Simulation summary

CaSc2FeS6 (R-3) by WC -> calculated Eg 0.0 eV
PtPdCu₃ (No. 44), on the lattice of PtPdNi3 by DFT-r2SCAN -> calculated Eg 0.0 eV
La₃CuTiS₇ (No. 173) by sX-LDA -> calculated Eg 2.4 eV
Si₂H₇N₃O₂ (No. 2) by HSE06+D3(BJ) -> calculated Eg 5.1 eV
PuNTe (P4/nmm), +3% biaxial strain in the (001) plane by HSE12 -> calculated Eg 0.0 eV
Pb₄SSe₂Te (No. 12), +0.75% biaxial strain in the (001) plane by DFT-HSE06 -> calculated Eg 0.8 eV
Cd₃MnS₃Se (No. 38) by DFT-PBEsol -> calculated Eg 0.5 eV
In₄SiS₃ (No. 69) by DFT-HSE06 -> calculated Eg 0.0 eV
MgSbTe₂Br (No. 12) by DFT-HSE06 -> calculated Eg 1.8 eV
UPd₂Ga₃ (No. 191) by LDA+SOC (remark: not the ground state) -> calculated Eg 0.0 eV
Sr₆IrO (No. 162), +1.6% uniaxial strain along [0001], other dimensions held by DFT-HSE06 -> calculated Eg 0.0 eV
NpB₂C (No. 166) by DFT-HSE06 -> calculated Eg 0.0 eV